Formula & Symmetry & System & Method & Remark & Theoretical E_g [eV] & measured \\
\hline
Cs2LiInCl6 & Fm-3m & at 1 GPa & GGA-PBEsol & - & 2.90 & - \\
rhombohedral Sc2ZnSnO6 & R3 & +2% uniaxial deformation along [0001] & evGW0@r2SCAN & - & 5.29 & - \\
trigonal Hf3ZrN2S2 & P3m1 & with the lattice vectors of Hf3ZrC2S2 & WC & - & 0.00 & - \\
CuNb2O6 & P-1 & - & GGA-PBEsol & not the ground state & 0.15 & CuNb2O6 (phase not stated): band gap 1.9 eV \\
hexagonal V2Cu3Ir3 & P-6m2 & with the lattice vectors of V2Ru3Ir3 & r2SCAN+SOC & - & 0.00 & - \\
tetragonal B2NP & P-4m2 & - & DSH & - & 2.21 & - \\
ZnTiO3 & P-1 & +1% biaxial strain in the (001) plane & HSEsol & - & 4.90 & unstrained ZnTiO3 (R-3): band gap 3.06 eV \\
trigonal ordered Sc0.5Al0.5N & P3m1 & biaxially strained by +2% in the (11-20) plane & HSE & - & 4.27 & - \\
orthorhombic Au3NbSe2Te2 & Cmm2 & with the lattice vectors of Ag3NbSe2Te2 & rSCAN & - & 0.80 & - \\
tetragonal InGaAlBAs4 & I-4 & with the lattice vectors of InGaAlBP4 & rev-vdW-DF2 & - & 0.91 & - \\
hexagonal K2AuCuTe2 & P-6m2 & - & PBE0-1/3 & - & 1.57 & - \\
tetragonal LaCoNiP2 & I-4m2 & +2% (001) biaxial strain, out-of-plane dimension fixed & GGA-PBEsol & - & 0.00 & - \\
monoclinic Sr5Ca3N4Se & Cm & - & PBEsol+D3(BJ) & - & 0.26 & - \\
VTa3Nb2C6 & P3m1 & on the lattice of HfTa3Nb2C6 & HSE & - & 0.00 & - \\
triclinic C4F12P2 & P-1 & - & HSE06+D3(BJ) & - & 5.23 & - \\
2H-WSe2 & P6_3/mmc & biaxially strained by +0.75% in the (0001) plane & r2SCANh & - & 1.51 & unstrained WSe2 (layer-type, P63/mmc): band gap 1.2 eV \\